Computed values

Task: estimate the DFT-LDA result for V6In2N [Fm-3m, no. 225].
Answer: D(E) averaged from about 0.2 eV below to about 0.2 eV above E_F 0.969 states/eV per atom

Task: estimate the optB88-vdW result for W2TiSi2C5 [P3m1, no. 156].
Answer: D(E) averaged from about 0.2 eV below to about 0.2 eV above E_F 0.507 states/eV per atom

Q: What does TPSS give for V2CN [P-6m2, no. 187]?
A: The D(E) averaged from about 0.2 eV below to about 0.2 eV above E_F is 0.564 states/eV per atom and the average v_F is 4.077 10⁵ m/s.

Task: estimate the AM05 result for CoPd7 [Fm-3m, no. 225] (remark: doubtful).
Answer: D(E) averaged from about 0.2 eV below to about 0.2 eV above E_F 2.353 states/eV per atom

Task: estimate the AM05 result for L21 HfAu2In.
Answer: D(E) averaged from about 0.2 eV below to about 0.2 eV above E_F 0.312 states/eV per atom

Task: estimate the DFT-LDA result for InAu5Al [P4/mmm, no. 123].
Answer: D(E) averaged from about 0.2 eV below to about 0.2 eV above E_F 0.295 states/eV per atom

Task: estimate the HSE06 hybrid DFT result for HgSbP [P3m1, no. 156].
Answer: D(E) averaged from about 0.2 eV below to about 0.2 eV above E_F 0.122 states/eV per atom

Task: estimate the HSE06 hybrid DFT result for MnCo2Ga3 [P4/mmm].
Answer: D(E) averaged from about 0.2 eV below to about 0.2 eV above E_F 0.243 states/eV per atom, spin polarisation near the Fermi level -16.40 % and maximum spin magnetic moment on a single atom 4.248 μB

Task: estimate the HSE06 hybrid DFT result for CrB-type CaSi (under uniaxial strain of -3% in the [100] direction).
Answer: D(E) averaged from about 0.2 eV below to about 0.2 eV above E_F 0.329 states/eV per atom, average v_F 4.755 10⁵ m/s, energy relative to the unstrained structure 6.229 meV per atom and applied uniaxial stress (σ > 0 for tension) -2.789 GPa

Q: What does DFT-LDA give for PdInSn [Ima2, no. 46]?
A: The D(E) averaged from about 0.2 eV below to about 0.2 eV above E_F is 0.360 states/eV per atom.

Q: What does DFT (PBEsol) give for TaNbGe2Si2 [C2/m, no. 12]?
A: The D(E) averaged from about 0.2 eV below to about 0.2 eV above E_F is 0.287 states/eV per atom, the Voigt–Reuss–Hill shear modulus is 138.5 GPa, the polycrystalline Young's modulus (Hill) is 328.0 GPa, the orientationally averaged unscreened plasma frequency is 5.362 eV, the direction-averaged resistivity scaling figure of merit (ρ_0λ) is 13.60 10⁻¹⁶ Ω m² and the isotropic Poisson ratio (VRH) is 0.184.

Task: estimate the DFT (PBEsol) result for Au2SnCuIn2 [C2, no. 5].
Answer: D(E) averaged from about 0.2 eV below to about 0.2 eV above E_F 0.360 states/eV per atom, orientationally averaged unscreened plasma frequency 6.451 eV and direction-averaged resistivity scaling figure of merit (ρ_0λ) 11.39 10⁻¹⁶ Ω m²